orthorhombic Ag₄Fe₂O₅ [Fddd]
functional: PBE+U
highest spin moment of any atom: 4.200 μB